First-principles data

We ran r2SCAN+rVV10 on the reaction N-H* + Ru(EtCp)2 → N-Ru(EtCp)* + EtCpH (Ru(EtCp)2 = bis(ethylcyclopentadienyl)ruthenium) at a full inhibitor layer of 2,2,6,6-tetramethyl-3,5-heptanedione (enol) (bound by Hthd + NH2* → C11H19O2* + NH3; 1.7 per nm²), less one molecule per cell, on amorphous Si3N4 with 4.3 NH2 and 4.3 NH per nm² (1.16 nm² cell) (remark: one patch of a glass that a learned potential made; the reference layer relaxed to a lower form; the slab has a lower form) and found that its partial charge of the reacting N atom at the transition state from Bader analysis is -1.60 e, its partial charge of the reacting H atom at the transition state from Bader analysis is 0.29 e, its partial charge of the reacting Ru atom at the transition state from Bader analysis is 0.80 e and its partial charge of the reacting C atom at the transition state from Bader analysis is -0.14 e.